Within ωB97X-D3(BJ), the gas-phase reaction MoOF4 + Si(NH2)(OSiH3)3 → Mo(NHSi(OSiH3)3)(OH)F4 (second reactant: a molecular model of an amino group on oxide; surface modeled: silicon oxynitride) is found to have a Hirshfeld charge on the Mo in the product of 1.06 e.
Within PBE0-D3(BJ)/SMD//B3LYP-D4 with no outer waters and a literature proton hydration energy, H⁺ release from C2H5NO2 forming C2H4NO2⁻ in aqueous medium (ligand, in any protonation state: acetohydroxamate) (remark: the same calculation in ωB97M-V/SMD missed its lab check; the method's mean absolute error on like measurements is 3.8 log units) is found to have a pKa at 25 °C of 15.7.
InCd3 (Pm-3m) (DFT-r2SCAN optimised crystal structure) was studied in LAK (remark: the lattice has imaginary phonons at 295 K in one or more functionals), where its product ρλ of resistivity and mean free path (constant mean free path) equals 8.44 ×10⁻¹⁶ Ω m².
Within transition-state theory on optB88-vdW//r2SCAN+rVV10, trimethylaluminium adsorbed on a full inhibitor layer of butanethiol (bound by BuSH → C4H9* + S* + ½ H2; 2.7 per nm²) on clean tungsten (110) surface (1.48 nm² slab cell, gas phase at 10 Pa) (remark: not checked against measurements; with estimated vibrations) is found to have a log10 of the equilibrium fractional coverage by the intact molecule, ignoring reactions (250 °C) of -4.9.
Within LAK + Landauer transport, the Σ13 (431)[-111] symmetric tilt grain boundary in CsCl-type NiAl (remark: the same calculation in r2SCAN missed its lab check on pure metals' clean boundaries) is found to have a specific resistance of 0.905 fΩ m², a mean electron reflection probability of 48.5 % and a Landauer conductance per area of 0.5354 ×10¹⁵ S/m².
Within r2SCAN ΔSCF on r2SCAN+rVV10 geometries, an O atom (bonded to C, and to Si of the surface) of intact adsorbed acetic acid on Si0.5Ge0.5(100)-p(2×2) (clean, asymmetric-dimer model) (adsorbed at an areal density of 0.82/nm²) (remark: not checked against measurements; one random arrangement of the alloy) is found to have an initial-state part of the O 1s shift (relative to O bonded to C in gaseous AcOH) of 3.17 eV.
Within r2SCAN, a stack of amorphous ZrO2 between TiN(001) electrodes with 5.2 extra O atoms/nm² (heterointerface 1) (remark: one small model of the interface) is found to have an areal density of N-Zr bonds from electrode to oxide of 1.7 per nm², a mean length of N-Zr bonds from electrode to oxide of 2.61 Å, an areal density of Ti-O bonds from electrode to oxide of 13.7 per nm² and a mean length of Ti-O bonds from electrode to oxide of 1.88 Å.
gaseous WCl(NH2) (name: amidochlorotungsten) was studied in ωB97M-V//ωB97X-D3(BJ) (remark: a ground state's spin is unsure), where its ground-state spin multiplicity equals 5.
the gas-phase dissociation HfF4(NCMe)⁺ (rearranged) → HfF3(NCMe) + F⁺ (NCMe: acetonitrile) was studied in ωB97M-V//ωB97X-D3(BJ) (remark: not checked against measurements), where its dissociation energy at 0 K equals 12.88 eV.
W_4 adsorbed on O-for-N substituted TiN(111) (the next N layer fully replaced by O) (unreacted with the surface) was studied in PBEsol (remark: the same calculation in r2SCAN+rVV10 missed its lab check; an idealized termination), where its energy of the heaped or upright form less the flat-lying form equals 0.04 eV.
oxygen vacancy in amorphous indium–gallium–zinc oxide (In:Ga:Zn atomic ratio 5:1:3) (EF at CBM, ½O2 as reference state, 168-atom structure no. 1) was studied in r2SCAN (remark: a learned potential made the glass; not checked against measurements; corrected for the glass's own relaxation; the neutral vacancy may ionise in a larger cell), where its formation energy at the most stable site (charge 0) equals 2.58 eV.
the gas-phase electron-impact dissociative ionization SiOI + e⁻ → I⁺ + SiO + 2e⁻ was studied in r2SCAN-D4//ωB97X-D3(BJ) (remark: not checked against measurements), where its thermochemical threshold energy at 0 K equals 11.31 eV.